Simulation summary

With DFT (r2SCAN), we obtain for Mg2AsN3 [Cmc21, No. 36] a calculated electronic band gap of 3.26 eV.
Calculations on BaInAlF6 (barium indium aluminum fluoride) [P3m1, No. 156] with DFT (r2SCAN) yield a calculated electronic band gap of 4.47 eV.